{"compound": "monoclinic hafnium(IV) oxide", "space_group": "P2_1/c", "system": "Sr–S complex (SrHf–SO), charge -1, spin 1/2, on the O site with 3 Hf at a mean 2.08 Å, about C1 symmetry, nucleus: Hf with 7 O at 2.06 to 2.25 Å and 1 S at 2.73 Å, 2.73 Å from the atom with the most spin", "method": "PBEsol on HSE06 geometries", "remark": "this charge is never the stable one; the isotropic part lacks core polarization", "Hf-177 isotropic HFCC [MHz]": -9.36, "dipolar ¹⁷⁷Hf hyperfine coupling constant T (A∥ = a_iso + 2T) [MHz]": 0.24}